First-principles data

PBEsol on r2SCAN geometries run on hydroxylated m-HfO2 (-111) bearing 2.3 on-top OH/nm² and 2.3 bridge-bonded OH/nm², one impact of a neutral 25 eV Ar atom, incident along the normal, aimed at a point 0.1 Å from the highest Hf atom, on a line that passes 1.78 Å from O 0.7 Å below the top and 0.10 Å from Hf 1.7 Å below the top, slab at 0 K, at the moment of the greatest force on the projectile (remark: not checked against measurements; one trajectory, not a mean) finished: potential energy (relative to the slab at rest and the projectile far away) = 19.60 eV
r2SCAN+rVV10 on r2SCAN geometries run on bare Si0.5Ge0.5(100), with buckled dimers (p(2×2)), one impact of a neutral 5 eV H atom, incident along the normal, on a line that passes 0.80 Å from Ge at the top and 1.81 Å from Ge 1.5 Å below the top, slab at 0 K, at the moment of the greatest force on the projectile (remark: not checked against measurements; one trajectory, not a mean) finished: potential energy (relative to the slab at rest and the projectile far away) = 2.43 eV
r²SCAN run on bare MgO(100) surface, one impact of a neutral 50 eV Ar atom, incident along the normal, on a line that passes 0.62 Å from O at the top and 1.48 Å from Mg at the top, slab at 0 K, at the moment of the greatest force on the projectile (remark: not checked against measurements; one trajectory, not a mean) finished: potential energy (relative to the slab at rest and the projectile far away) = 16.57 eV
RPBE on r2SCAN geometries run on (2×1) O overlayer of 0.5 ML coverage on Mo(110), O in threefold hollows, one impact of a neutral 50 eV Ar atom, incident at 75° from the normal, on a line that passes 1.77 Å from O 1.1 Å above the top and 0.94 Å from O 1.1 Å above the top, slab at 0 K, at the moment of the greatest force on the projectile (remark: not checked against measurements; one trajectory, not a mean) finished: potential energy (relative to the slab at rest and the projectile far away) = 5.43 eV